Simulation summary

Compound	Symmetry	Functional	Remark	Calculated band gap [eV]	measured
V3CrZn2O8	R-3	r2SCAN+U	-	1.2	-
AgAu2Bi	P4/mmm	r²SCAN	-	0.0	-
Cr2AlTl2Se6	C2/m	HSE	-	0.0	-
manganic carbonate	P-1	r2SCAN+U	-	1.0	-
C10H6Br2O2S3	P-1	HSE	-	3.5	-
InCdAgS3	Cm	HSE	-	1.2	-
Ru2Si	C2/m	r²SCAN	-	0.0	-
Ru2MgBaGe2	P4mm	HSE	-	0.0	-
VO12S3	P-1	HSE	-	0.8	-
AgAsS2	P21/c	HSE	-	1.2	AgAsS2 (phase not stated): band gap 2.08 eV (295 K, indirect, polarization perpendicular to crystal axis, indirect absorption edge)
NaAgCaF4	Imma	HSE	-	4.5	-
PuLa3K4S8	R-3m	HSE	-	2.6	-
C16H12ClFO3S	P-1	HSE	-	4.2	-
SrPt2As2	P21/c	HSE	-	0.0	SrPt2As2 (CaBe2Ge2 type, P4/nmm): band gap 0 eV (a metal, no gap)
La4IrPd	C2/c	r²SCAN	-	0.0	-
VAg2RbBr8	P-1	HSE	-	0.6	-
Rb8Pt3O8	C2/m	r2SCAN+rVV10	-	0.5	-
NaMnCrCl6	P-31c	HSE	-	3.3	-
WRb2OCl5	I4mm	HSE	-	2.7	-
LaSnSb3	Pbcm	r2SCAN+rVV10	-	0.0	-
PmBr2F	R3m	HSE	4f levels left out	4.8	-
SnZrCl6	P-31c	HSE	-	3.6	-
MnYSb3	Pbcm	HSE	-	0.0	-
Pd4PtAu5	P-1	r²SCAN	-	0.0	-
NiYP	P-6m2	HSE	-	0.0	-
LaV2O9I	Pbcm	r²SCAN	-	2.8	-
zinc diselenite	C2/c	r²SCAN	-	3.5	-
MgCa3Ba4	P4/mmm	r²SCAN	-	0.0	-
ordered Mg0.5Zn0.5Se	I-42d	GW (G0W0@r2SCAN)	-	3.7	-
RhIrO4	Cmmm	HSE	-	0.0	-
Pb2InNpBr8	P2/m	r2SCAN+rVV10	-	1.8	-
In4Ba3O9	R32	GW (G0W0@r2SCAN)	-	3.4	-